DFT results

compound  space group  theory  remark  highest-frequency Γ mode without LO–TO splitting [cm-1]
Cr₂(PO₄)I  P2₁/c, no. 14  r²SCAN+U  without LO-TO splitting  1268